Calculated properties

crystal	space group	case	method	result
beta-silver cadmium iodide	No. 121	(100) biaxial strain, ε = +1.2%	PBEsol	energy relative to the unstrained cell 0.501 meV/atom; mean in-plane stress, positive in tension 0.181 GPa
beta-germanium nitride	No. 176	shear strain of +1.2% between the [1-100] and [11-20] directions	PBEsol	energy relative to the unstrained cell 0.391 meV/atom; shear stress 0.845 GPa
W3MoS2Se6	P3m1	+1.5% biaxial strain in the (0001) plane, other dimensions held	PET-OMat-S+D3(BJ) (machine-learned potential)	energy relative to the unstrained cell 6.365 meV/atom; mean in-plane stress, positive in tension 3.412 GPa
MgIn2GeN4	No. 121	-1.5% biaxial strain in (100), no Poisson relaxation	MS1	energy relative to the unstrained cell 7.414 meV/atom; mean in-plane stress, positive in tension -5.130 GPa